First-principles data

Formula  Space group  Theory  Result
LiAlCr₄S₈  F4̄3m  r2SCAN  volume 17.9 Å³/atom
C₉H₇IN₂O  P1̄  r2SCAN+rVV10 shifted to the HSE06 gap  long-wavelength limit of the optical refractive index n∞ 1.86; electronic contribution to the dielectric constant 3.44; index of refraction at 589 nm 1.92; optical anisotropy Δn in the long-wavelength limit 0.491; Δn(589 nm) 0.558; constringence 16